Within HSE06 hybrid DFT, the (112̄0) surface plane of trigonal MgPbSnS₃ [#156] (7.9 Å thin film) is found to have a theoretical band gap of 1.98 eV.

tetragonal Sc₂NiGa [#123] was studied in DFT (PBEsol) (remark: without LO-TO splitting), where its highest zone-center phonon equals 264 cm⁻¹.

PtPdV6Si2Ge2 [Pm] was studied in r2SCAN meta-GGA, where its density of states within about 0.4 eV of the Fermi level equals 0.684 states/eV per atom and its energy of mixing from PtPdV6Si4 and PtPdV6Ge4 in the Pm structure equals -0.777 meV/atom.

A neutral native As interstitial (Asᵢ) in cubic Ti₄As₃ [#220] (28-atom host supercell, As-rich regime) was studied in rMS-RPBEl (remark: doubtful: it includes the strain energy of another functional's geometry), where its formation energy equals 4.56 eV.

Within DFT (PBEsol), the (010) surface of VW2Si6 [Immm] (15.6 Å film) is found to have a work function of 4.40 eV.

An Au-for-Mg substitution (Au_Mg) (site 2 of 2) in β-magnesium molybdate (1-in-4 replacement) was studied in PBEsol+SOC, where its net spin moment of the cell equals 0.957 μB, its largest spin moment on one atom equals 0.470 μB and its largest orbital moment on one atom, in size equals 0.126 μB.

A neutral Sc antisite on the Mn site (Sc_Mn) in spinel Sc₂MnS₄ (28 atoms/cell) was studied in PBEsol+DMFT (remark: not the ground state), where its largest lasting moment of a d shell in the paramagnet equals 4.744 μB and its largest instantaneous moment of a d shell equals 4.772 μB.

rhombohedral PtPdNi₂ [#166] was studied in WC, where its density of states within about 0.2 eV of the Fermi level equals 1.501 states/eV per atom, its mean Fermi velocity equals 2.942 10⁵ m/s, its spin polarisation near the Fermi level equals -73.31 % and its largest spin moment on one atom equals 0.797 μB.

trigonal Cd₉Al₂Zn₁₃O₂₄ [#157] (middle impurity pair) was studied in r²SCAN+rVV10 (remark: doubtful: the reference from which the result counts may be unsound), where its interaction energy of the pair (negative for attraction) equals 1.131 eV.

Within PET-OMat-S (machine-learned potential), Se substituting for Te (5-fold site) in CsRbTe3 [Cc] (1 in 18) is found to have a substitution energy of 0.07 eV.

Within HSE03, monoclinic YMo₂W₂Cu₃O₁₂ [#12] is found to have a theoretical band gap of 0.00 eV.

trigonal HfZrNb₂N₄ [#156] was studied in r2SCAN meta-GGA, where its volume equals 11.2 Å³ per atom.